{"compound": "Re2C", "space_group": "P63/mmc", "system": "neutral C vacancy, 24-atom cell, C-rich", "method": "DFT (PBEsol)", "remark": "doubtful: it includes the strain energy of another functional's geometry", "E_form [eV]": 1.85}
{"compound": "AsGaInSb", "space_group": "#160", "method": "PET-OMat-S (machine-learned potential)", "average volume per atom [Å³ per atom]": 30.2}
{"compound": "BiTaO4", "space_group": "I41/amd", "system": "(110) surface, 7.9 Å film", "method": "DFT (PBE)", "E_vac − E_CBM [eV]": 4.25}
{"compound": "Cu₂H₂Th", "space_group": "#191", "system": "neutral Cu vacancy, 30-atom cell", "method": "r2SCAN meta-GGA", "electronic density of states near the Fermi level (within about 0.4 eV) [states/eV per atom]": 0.416}